First-principles data

At the transition-state theory on r²SCAN+rVV10 level, the reaction HfCp(NMe2)3 → Hf(C5H5)(NMe2)2* + NMe2* (HfCp(NMe2)3 = (cyclopentadienyl)tris(dimethylamido)hafnium) at a full inhibitor layer of octylphosphonic acid (bound by OctPO3H2 → PC8H18O3* + ½ H2; 5.7 per nm²), less one molecule per cell, on Ru (0001), bare (in-plane cell area 1.57 nm², pressure of the gas 10 Pa) (remark: not checked against measurements; a surface atom is drawn up, over an unknown barrier; from a constrained structure, not a true saddle; the reference layer relaxed to a lower form; with estimated vibrations) shows a log₁₀ of the Arrhenius prefactor for the surface reaction starting from the adsorbed state, in s⁻¹, at 250 °C of 8.4 and a lg(k/s⁻¹) for the reaction starting from the adsorbed state, 250 °C of -69.1.

According to r²SCAN+rVV10, the reaction HfCl4 → HfCl3* + Cl* at a full inhibitor layer of thiophene (bound by thiophene → C4H3S* + ½ H2; 4.7 per nm²), less one molecule per cell, on Cu (111), bare (1.48 nm² supercell) (remark: an unconfirmed saddle; the inhibitors move aside, over an unknown barrier) has a length of the reacting Hf–Cl bond in the transition-state structure of 3.21 angstrom and a length of the reacting Cl–Cu bond in the transition-state structure of 2.39 angstrom.

According to r²SCAN+rVV10, the reaction HfCl4 → HfCl3* + Cl* at a full inhibitor layer of FC6H4NH2 (bound by FC6H4NH2 + OH* → C6H5NF* + H2O; 3.3 per nm²) on OH-terminated amorphous HfO$_{2}$ (6.7 OH nm⁻²) (1.19 nm² supercell) (remark: not checked against measurements; one patch of a glass that a learned potential made; the top may be a constrained point on the way into the layer; the top of the way in, as none of the reaction's own was located) has an apparent activation energy relative to the separated reactants of 0.13 eV and a TS energy on the inhibited surface relative to that on the uninhibited surface, each at its best site of 2.41 eV.

According to transition-state theory on rev-vdW-DF2//r²SCAN+rVV10, the reaction O-H* + Ru(acac)3 → O-Ru(acac)2* + Hacac (Ru(acac)3 = tris(acetylacetonato)ruthenium) at a full inhibitor layer of bis(dimethylamino)dimethylsilane (bound by SiMe2(NMe2)2 + H* → SiC4H12N* + C2H7N; 2.1 per nm²), less one molecule per cell, on OH-terminated amorphous SiO$_{2}$ (4.1 OH nm⁻²) (in-plane cell area 1.45 nm², pressure of the gas 10 Pa) (remark: not checked against measurements; one patch of a glass that a learned potential made; the reference layer relaxed to a lower form; the slab has a lower form; with estimated vibrations) has a log10 of the rate coefficient for desorption of the gaseous product in s⁻¹ at 250 °C of 10.3.

At the transition-state theory on r²SCAN+rVV10 level, the reaction SiH2(NEt2)2 → SiH(NEt2)2* + H* (SiH2(NEt2)2 = bis(diethylamino)silane) at a full inhibitor layer of butanethiol (bound by BuSH → C4H9S* + ½ H2; 6.1 per nm²) on W (110), bare (in-plane cell area 1.48 nm², pressure of the gas 10 Pa) (remark: not checked against measurements; from a constrained structure, not a true saddle; the inhibitors move aside, over an unknown barrier; with estimated vibrations) shows a log₁₀ of the Arrhenius prefactor for the surface reaction starting from the adsorbed state, in s⁻¹, at 250 °C of 11.5 and a lg(k/s⁻¹) for the reaction starting from the adsorbed state, 250 °C of -69.8.

At the transition-state theory on r²SCAN+rVV10 level, Mo(CO)6 adsorbed on a full inhibitor layer of pyrrole (bound by pyrrole → C4H4N* + ½ H2; 3.9 per nm²) on bare TiN(100) surface (in-plane cell area 1.78 nm², pressure of the gas 10 Pa) (remark: not checked against measurements; the inhibitors move aside, over an unknown barrier; with estimated vibrations) shows a log10 of the equilibrium fractional coverage by the intact molecule at 250 °C, ignoring reactions of -8.3.